Compound & Method & Remark & Interfacial spacing d [Å] \\
\hline
ZrC(110) covered by Co(0001) & r2SCAN+rVV10 & - & 1.32 \\
Pt(001) on LaAlO3(11−20) (rhombohedral perovskite structure) & r2SCAN+rVV10 & - & 1.90 \\
BaO-terminated BaTiO$_3$(001) covered by TiN(001) & r2SCAN+rVV10 & the interface didn't stay intact & 2.30 \\
W-terminated WC(0001) covered by Al(111) & r2SCAN+rVV10 & - & 2.25 \\
Cu(001) on TiO2(100) (rutile structure) & r2SCAN+rVV10 & - & 1.80 \\
CuPd(110) on In2O3(110) (bixbyite structure) & r2SCAN+rVV10 & - & 1.94 \\
Sr-terminated SrHfO$_3$(101) covered by K(110) & r2SCAN+rVV10 & - & 2.68 \\
NiGe(011) covered by Sc(0001) & r2SCAN+rVV10 & - & 1.28 \\
Ta-terminated tungsten carbide-type TaN(10−11) covered by Ir(001) & r2SCAN+rVV10 & - & 2.14 \\
Sc$_2$Si$_2$O$_7$(111) covered by TiN(001) & r2SCAN+rVV10 & - & 2.03 \\
ZnF$_2$(110) covered by Pd(111) & r2SCAN+rVV10 & - & 1.92 \\
TiN(001) on CdF2(111) (fluorite structure) & r2SCAN+rVV10 & - & 1.93 \\
diamond-type C(110) covered by Cd(0001) & r2SCAN+rVV10 & - & 2.44 \\
TiSi(210) covered by Cu(001) & r2SCAN+rVV10 & - & 1.65 \\
Na$_2$O(111) covered by Rh(111) & r2SCAN+rVV10 & - & 2.86 \\
Ga(010) on HfC(110) (rock salt structure) & r2SCAN+rVV10 & - & 1.64 \\